{"formula": "4H-SiC", "sg": "P63mc", "case": "Cl on C's site next to N on C's site, 4H polytype, charge -1, spin 1/2, on the hexagonal site of C and the hexagonal site of C, about C1 symmetry, nucleus: C with 4 Si at 1.88 to 1.89 Å, 4.42 Å from the atom with the most spin", "xc": "HSE06", "principal ¹³C hyperfine value (smallest in size) [MHz]": 22.1, "principal ¹³C hyperfine value (middle in size) [MHz]": 22.2, "principal ¹³C hyperfine value (largest in size) [MHz]": 26.5, "core-polarization part of the isotropic ¹³C hyperfine coupling [MHz]": -0.98}